Calculated properties

We ran PET-OMAD-S (machine-learned potential) on InGaSb2 [Cm] and found that its polycrystalline shear modulus in the Voigt-Reuss-Hill approximation is 22.01 GPa, its Hill-averaged Young's modulus is 56.60 GPa, its VRH Poisson's ratio is 0.286 and its empirically predicted hardness HV is 3.323 GPa.

When AlB3Sb3As [No. 160] is calculated with PET-OMAD-S+D3(BJ) (machine-learned potential), the polycrystalline shear modulus in the Voigt-Reuss-Hill approximation is 51.07 GPa, the Hill-averaged Young's modulus is 128.8 GPa, the maximum zone-centre phonon frequency ω_max of the modelled cell is 595.6 cm⁻¹ and the mixing enthalpy with respect to P-43m AlB3Sb4 and P-43m AlB3As4 is 25.22 meV/atom.

When ordered Mg0.5Cd0.5Sn0.5Ge0.5O3 [No. 146] is calculated with SevenNet-0+D3(BJ) (machine-learned potential), the polycrystalline shear modulus in the Voigt-Reuss-Hill approximation is 57.74 GPa, the Hill-averaged Young's modulus is 154.0 GPa, the C11 is 280.0 GPa, the C12 is 144.5 GPa, the C13 is 94.83 GPa and the C33 is 196.9 GPa.

We ran SevenNet-l3i5 (machine-learned potential) on ordered Sn0.5Si0.5O2 [No. 65] and found that its polycrystalline shear modulus in the Voigt-Reuss-Hill approximation is 122.1 GPa and its Hill-averaged Young's modulus is 308.1 GPa.

When Mg2CdZn3O6 [No. 5] is calculated with MACE-MPA-0 (machine-learned potential), the polycrystalline shear modulus in the Voigt-Reuss-Hill approximation is 36.58 GPa, the Hill-averaged Young's modulus is 98.87 GPa, the maximum zone-centre phonon frequency ω_max of the modelled cell is 517.1 cm⁻¹, the mixing enthalpy with respect to P-4m2 CdZnO2 and P-4m2 MgZnO2 is 3.625 meV/atom, the VRH Poisson's ratio is 0.351 and the isotropic aggregate VP is 5.748 km/s.

When zinc blende cadmium oxide is calculated with SevenNet-l3i5 (machine-learned potential), the polycrystalline shear modulus in the Voigt-Reuss-Hill approximation is 19.83 GPa, the Hill-averaged Young's modulus is 55.80 GPa, the C11 is 112.0 GPa, the C12 is 94.11 GPa, the C44 is 33.51 GPa and the VRH Poisson's ratio is 0.407.

We ran PET-MAD-S 1.6 (machine-learned potential) on ordered Al0.25In0.25Ga0.5Sb0.5As0.5 [No. 6] and found that its polycrystalline shear modulus in the Voigt-Reuss-Hill approximation is 30.43 GPa, its Hill-averaged Young's modulus is 76.97 GPa, its maximum zone-centre phonon frequency ω_max of the modelled cell is 328.8 cm⁻¹ and its mixing enthalpy with respect to Pm AlInGa2Sb4 and Pm AlInGa2As4 is 24.92 meV/atom.

When MnCoAs [Pmm2] is calculated with PET-OMat-S (machine-learned potential), the polycrystalline shear modulus in the Voigt-Reuss-Hill approximation is 42.48 GPa and the Hill-averaged Young's modulus is 114.4 GPa.